Simulation summary

rVV10 gives the (10-10) surface plane of ThNiAl intermetallic (space group P-62m) (18.0 Å slab) a DOS near EF (about ±0.2 eV) of 0.618 states/eV per atom.
r²SCAN predicts that a neutral interstitial Li atom in SrCa4S5 (strontium calcium sulfide) (space group C2/m) (supercell size: 30 atoms, reference: pure elements) has a formation energy E_f of 1.14 eV.